Simulation summary

HSE06 ΔSCF gives an O atom (bonded to 2 Si at 1.62 to 1.64 Å with an angle of 132°; 3.9 Å from the defect's centre; 1.7 Å into the Si from the interface) at a regular Si-Si bond with added H (charge -1; 0.5 Å into the Si from the interface) in a stack of SiO2-covered Si(001) (model #3) (remark: atoms' shifts narrowly missed their lab check; one small model of the interface; the passivant doesn't stay bonded at the defect; the named bond stays whole, and another breaks) a core-level O 1s binding-energy shift (relative to the same atom without the defect) of -0.31 eV.